With LDA, we obtain for P substituting for O (site 1 of 2) in BaRh4O8 [R-3m] (1 in 16) (remark: doubtful: it includes the strain energy of another functional's geometry) a substitution energy of 2.29 eV.
Calculations on Pb substituting for Ga in FeCo2Ga [Fm-3m] (1 in 8) with PBEsol yield a substitution energy of 2.61 eV.
With r2SCAN, we obtain for Ge substituting for Sb in half-Heusler ZrRuSb (1 in 8) a substitution energy of 1.03 eV.
With r2SCAN, we obtain for Ga substituting for Pt in Pt3In2 [P6_3/mmc] (1 in 24) a substitution energy of 0.57 eV.
Calculations on Cd substituting for Sr in Sr2SnO4 (strontium orthostannate) [P4_2/ncm] (1 in 8) with MACE-MPA-0 (machine-learned potential) yield a substitution energy of 4.01 eV.
Calculations on Al substituting for Zn (site 3 of 4) in Zn2SSe [Pmc2_1] (1 in 16) with LDA (remark: doubtful: it includes the strain energy of another functional's geometry) yield a substitution energy of 0.97 eV.
Calculations on Si substituting for Sn in inverse perovskite Sr3SnO (1 in 7) with PET-OMat-S (machine-learned potential) yield a substitution energy of 1.12 eV.
With BEEF-vdW, we obtain for Cd substituting for Zn (6-fold site) in ZrNiZn3 [P-1] (1 in 18) (remark: doubtful: it includes the strain energy of another functional's geometry) a substitution energy of 0.48 eV.
With PBEsol, we obtain for Mg substituting for Ba in Ba2LaTaO6 [R-3] (1 in 6) a substitution energy of 1.98 eV.
With rMS-RPBEl, we obtain for Ta substituting for Sc (site 3 of 3) in Sc5Ti3N8 [R-3m] (1 in 10) (remark: doubtful: it includes the strain energy of another functional's geometry) a substitution energy of 1.90 eV.
With r2SCAN, we obtain for Co substituting for Zn in Ti2ZnN MAX phase (1 in 8) a substitution energy of 0.95 eV.
Calculations on Al substituting for Ge in Sc4Rh7Ge6 [Im-3m] (1 in 12) with PBEsol yield a substitution energy of 0.31 eV.
With PBEsol, we obtain for C substituting for O (site 3 of 4) in orthorhombic lanthanum tantalate (1 in 16) a substitution energy of 8.98 eV.
With PET-OMAD-S (machine-learned potential), we obtain for Sc substituting for Zn in zinc silicate phase II (1 in 8) a substitution energy of -3.13 eV.
With r²SCAN+rVV10, we obtain for Ca substituting for Sr in Sr2PdCuAs2 [P-6m2] (1 in 8) a substitution energy of 0.15 eV.
Calculations on Cl substituting for S (next to 4 Zn) in Mg2Zn3S4Se [I-4m2] (1 in 12) with r²SCAN+D3(BJ)-ATM yield a substitution energy of 2.08 eV.